Simulation summary

- NiAl (CsCl prototype), Σ3 (112)[1-10] symmetric tilt grain boundary, Al on Ni site, antisite on the Ni sublattice, 2.4 Å from the boundary plane, areal density 1/0.80 nm⁻²: DFT-r2SCAN (remark: not checked against measurements) bulk-to-segregation-site energy difference for the solute, substitutional in bulk NiAl as reference (negative = exothermic segregation) 0.08 eV
- Ni substituting for Al at the coincidence interface of NiAl(110) with O-terminated α-quartz SiO2(0001), one antisite atom per 1.74 nm², matched at 15:8 surface cells, rotated by 30°, SiO2 strained by 2.9% and 0.8%: DFT-r2SCAN (remark: not checked against measurements; an idealized interface, with no sites tried inside the SiO2; the partner has distorted) segregation energy at the most stable site, relative to a substitutional site in bulk NiAl (negative = favorable segregation) -0.30 eV